First-principles data

## free-standing (-111) slab of monoclinic (P21/c) ZrO2 with 6 cation layers, H2O coverage of 2 per face, 2 Gd in place of Zr and 1 missing O per 44 Å² cell, dopants in the second cation plane from the surface
r²SCAN on r²SCAN+rVV10 geometries results
remark: not checked against measurements; sensitive to the arrangement of H
change on doping in the vacuum-level step (face near the dopants minus far face): -0.39 eV

## W2N [I41/amd], free-standing 0.46 nm diameter [100] nanowire, 6 atoms per repeat, as W4N2
r²SCAN results
remark: magnetic here, unlike the bulk, perhaps spuriously; another spin state competes
density of states at the Fermi level: 0.429 states/(eV atom)

## bare Al(111), ordered monolayer of the phosphonic acid C18H39O3P (R-PO(OH)2 → RPO3* + H2, R = octadecyl), 4.84 molecules per nm², 1 per cell
r²SCAN+rVV10 on rev-vdW-DF2 geometries results
remark: not checked against measurements; a thicker slab binds a little more weakly; the molecules pull a cation off the surface, and may etch it
reaction energy per molecule (from the uncoated surface and the gas, negative if favourable): -5.41 eV

## fluorinated α-Al2O3(1-102), with 8.2 terminal F and 8.2 bridging F per nm², recoil ejection of AlF from the surface, kick along the outward normal to the group AlF as a whole, which has 3 Al-O and 2 Al-F bonds to the surface and whose Al lies 1.57 Å below the highest atom, 1.22 nm² cell at 0 K, one trajectory after a recoil of 15.79 eV
r²SCAN molecular dynamics results
kinetic energy of the AlF along the normal (at 6.67 fs): 14.72 eV
kinetic energy of the AlF along the normal (at 13.58 fs): 12.59 eV
kinetic energy of the AlF along the normal (at 21.04 fs): 10.29 eV
kinetic energy of the AlF along the normal (at 28.03 fs): 8.50 eV
kinetic energy of the AlF along the normal (at 37.32 fs): 6.64 eV
kinetic energy of the AlF along the normal (at 47.78 fs): 5.35 eV